First-principles data

Cs4(N3)3Br (Im-3), start: r²SCAN; G0W0@r²SCAN; min. Eg^dir (G0W0, r2SCAN start): 6.82 eV; difference between the direct and fundamental band gaps (G0W0 from r2SCAN): 0.41 eV
TlZnMoO4(OH) (Pnma), start: r²SCAN; G0W0@r²SCAN; min. Eg^dir (G0W0, r2SCAN start): 4.94 eV; difference between the direct and fundamental band gaps (G0W0 from r2SCAN): 0.00 eV
ilmenite-type TiSnO3, start: r²SCAN; G0W0@r²SCAN; min. Eg^dir (G0W0, r2SCAN start): 2.93 eV; difference between the direct and fundamental band gaps (G0W0 from r2SCAN): 0.49 eV
Hg3ScOF7 (P3m1); G0W0@r²SCAN; min. Eg^dir (G0W0, r2SCAN start): 3.68 eV; difference between the direct and fundamental band gaps (G0W0 from r2SCAN): 0.17 eV
SiB2N3 (Imm2); G0W0@r²SCAN; min. Eg^dir (G0W0, r2SCAN start): 5.73 eV; difference between the direct and fundamental band gaps (G0W0 from r2SCAN): 0.73 eV